Calculated properties

When cleavage through a sheet of C on N sites in the (100) plane of TiN [Fm-3m] (2.79 C per nm² or 1 per 4 primitive cells of the plane, neutral cell, cut between atomic planes 2.12 Å apart, with Ti and N outermost on both sides) is calculated with r2SCAN+rVV10 on r2SCAN geometries (remark: not checked against measurements), the change in rigid work of separation per C atom relative to the pure crystal is 0.26 eV, the maximum traction under rigid separation (estimated at the r2SCAN peak-traction opening) is 34.4 GPa and the relative shift of the maximum traction from the pure-crystal value, estimated at the opening of maximum traction in r2SCAN is 1.4 %.